Computed values

NbAlCSi [R3m], constrained to the VNbCSi lattice
functional: optB88-vdW
average DOS within approximately ±0.2 eV of the Fermi level: 0.301 states/eV per atom
mean magnitude of the group velocity on the Fermi surface: 5.753 10⁵ m/s